crystal & case & theory & remark & ground-state QTAIM charge of Al [e] & Al Bader charge (core-hole state, incl. hole charge) [e] & max–min spread in initial-state Al 2p3/2 chemical shifts among like atoms [eV] \\
\hline
a-Al$_2$O$_3$ (7.2 F/nm²) & surface Al atom (bonded to 4 O; 2.9 Å below the surface's top heavy atom; one of 2 alike) & r²SCAN on r²SCAN+rVV10 geometries & one small patch, and a learned potential made the glass; the surface is metastable, as it has a lower form & 2.48 & 2.95 & 0.19 \\